amorphous Si3N4 with 4.3 NH2 and 4.3 NH per nm², carrying the product of N-H* + MoO2Br2 → N-MoO2Br* + HBr, reaction MoO2Br* + H2 → MoHO2* + HBr, 1.16 nm² cell, gas at 10 Pa by transition-state theory on HSE06-D3(BJ)//r²SCAN+rVV10 (remark: not checked against measurements; its edge-sharing tetrahedra may be unusually reactive; one patch of a glass that a learned potential made; the adsorbed by-product has given its proton to another atom; the precursor's own reaction is doubtful; the slab has a lower form) => log10 of the net rate per site in s⁻¹, ignoring competing reactions (150 °C) -10.7, log10 of the net rate per site in s⁻¹, ignoring competing reactions (250 °C) -8.1, log10 of the net rate per site in s⁻¹, ignoring competing reactions (350 °C) -6.4, log10 of the net rate per site in s⁻¹, ignoring competing reactions (450 °C) -5.2
amorphous SiO2 with 4.1×10¹⁴ OH/cm², reaction O-[C4H12NSi]* + MoOF4 → O-MoOF3* + [C4H12NSi]F at a full inhibitor layer of bis(dimethylamino)dimethylsilane (bound by SiMe2(NMe2)2 + H* → SiC4H12N* + C2H7N; 2.1 per nm²), less one molecule per cell,, 1.45 nm² cell, gas at 10 Pa by transition-state theory on r²SCAN+rVV10 (remark: not checked against measurements; an unconfirmed saddle; one patch of a glass that a learned potential made; the reference layer relaxed to a lower form; the slab has a lower form; with estimated vibrations) => log10 of the net rate per site in s⁻¹, ignoring competing reactions (250 °C) -5.3, log10 of the net rate per site in s⁻¹, ignoring competing reactions (400 °C) -4.3, log10 of the net rate per site in s⁻¹, ignoring competing reactions (550 °C) -3.6
clean W(110), reaction MoO2Cl2 → MoO2Cl* + Cl* at a full inhibitor layer of trimethoxy(propyl)silane (bound by Si(nPr)(OMe)3 → SiC5H13O2* + CH2O* + ½ H2; 2.0 per nm²), less one molecule per cell,, 1.48 nm² cell, gas at 10 Pa by transition-state theory on optB88-vdW//r²SCAN+rVV10 (remark: not checked against measurements; a higher saddle may lie on the way; from a constrained structure, not a true saddle; the reference layer relaxed to a lower form; with estimated vibrations) => log10 of the net rate per site in s⁻¹, ignoring competing reactions (250 °C) 4.2, log10 of the net rate per site in s⁻¹, ignoring competing reactions (400 °C) 4.2, log10 of the net rate per site in s⁻¹, ignoring competing reactions (550 °C) 4.1
bare Ru(0001), reaction HfI4 → HfI3* + I* at a full inhibitor layer of butylphosphonic acid (bound by BuPO3H2 → PC4H10O3* + ½ H2; 5.7 per nm²), 1.57 nm² cell, gas at 10 Pa by transition-state theory on optB88-vdW//r²SCAN+rVV10 (remark: not checked against measurements; from a constrained structure, not a true saddle; the final products' energy is unknown; the inhibitors move aside, over an unknown barrier; the reference layer relaxed to a lower form; with estimated vibrations) => log10 of the net rate per site in s⁻¹, ignoring competing reactions (150 °C) -75.9, log10 of the net rate per site in s⁻¹, ignoring competing reactions (250 °C) -61.7, log10 of the net rate per site in s⁻¹, ignoring competing reactions (350 °C) -52.1
amorphous Al2O3 with 7.2×10¹⁴ OH/cm², reaction O-H* + MoO2Cl2 → O-MoO2Cl* + HCl at a full inhibitor layer of ethanethiol (bound by EtSH + OH* → C2H5S* + H2O; 4.5 per nm²), 1.11 nm² cell, gas at 10 Pa by transition-state theory on HSE06-D3(BJ)//r²SCAN+rVV10 (remark: not checked against measurements; an unconfirmed saddle; one patch of a glass that a learned potential made; the separated products may be too high; the slab has a lower form; with estimated vibrations) => log10 of the net rate per site in s⁻¹, ignoring competing reactions (250 °C) -4.9, log10 of the net rate per site in s⁻¹, ignoring competing reactions (400 °C) -4.2, log10 of the net rate per site in s⁻¹, ignoring competing reactions (550 °C) -3.7
amorphous HfO2 with 6.7×10¹⁴ OH/cm², reaction [C4H9O3P]H* + MoCl5 → [C4H9O3P]MoCl4* + HCl at a full inhibitor layer of butylphosphonic acid (bound by BuPO3H2 + OH* → PC4H10O3* + H2O; 3.3 per nm²), less one molecule per cell,, 1.19 nm² cell, gas at 10 Pa by transition-state theory on HSE06-D3(BJ)//r²SCAN+rVV10 (remark: not checked against measurements; from a constrained structure, not a true saddle; one patch of a glass that a learned potential made; the true top may be higher; with estimated vibrations) => log10 of the net rate per site in s⁻¹, ignoring competing reactions (250 °C) -5.4, log10 of the net rate per site in s⁻¹, ignoring competing reactions (400 °C) -4.6, log10 of the net rate per site in s⁻¹, ignoring competing reactions (550 °C) -4.1